DFT results

Compound; Symmetry; System; Functional; Result
tetragonal In2ZnGeN4; I-4; -; DFT (LDA); calculated band-gap energy 0.55 eV
CsCl-type RhIn; Pm-3m; (110) plane strained biaxially by +1.6%; DFT-PBEsol; lowest zone-center optical phonon frequency (negative if imaginary) 154.4 cm^-1